Task: estimate the PBEsol on HSE06 geometries result for S on a lattice site in diamond (C) (charge -1, spin 1/2, about C2v symmetry, nucleus: C with 4 C at 1.54 to 1.55 Å, 4.57 Å from the atom with the most spin, mean of 2 alike) (remark: probably depends on the cell's size).
Answer: isotropic ¹³C hyperfine coupling constant 18.5 MHz, axial component b of the carbon-13 hyperfine tensor (A∥ = a + 2b) -0.12 MHz and ∫(ρ↑ − ρ↓) dV over the atom's Voronoi cell 0.005 electrons

Q: What does LAK + defect scattering theory give for the N interstitial next to a missing Si atom in ZrSi₂ [Cmcm] (vacancy on the 4c Si site whose nearest neighbor is Si at 2.39 Å, in a hole beside the vacant site) (remark: not checked against measurements)?
A: The isotropic average of the dilute-limit defect resistivity per at.% is 61.7 μΩ cm per at.%.

Q: What does HSE06 give for an O vacancy holding one H in amorphous In-La oxide (In:La = 5:1) (remark: a learned potential made the glass; not checked against measurements; leaves out levels buried in the valence band; some of its traps are shallow in r2SCAN, and may ionise in a larger cell)?
A: The standard deviation among sites of the filled Kohn-Sham defect level, charge state -1 is 0.51 eV.

Task: estimate the r²SCAN-D4/SMD//B3LYP-D4 with 12 explicit outer waters result for the solution-phase equilibrium H₂PO₄⁻ + [Bi(H₂PO₄)(H₂O)₇]²⁺ ⇌ [Bi(H₂PO₄)₂(H₂O)₄]⁺ + 3 H₂O (solvent: water) (ligand, in any protonation state: phosphate) (remark: the same calculation in ωB97M-V/SMD missed its lab check; the method's mean absolute error on like measurements is 2.9 log units).
Answer: log10 of the association constant at 25 °C 1.5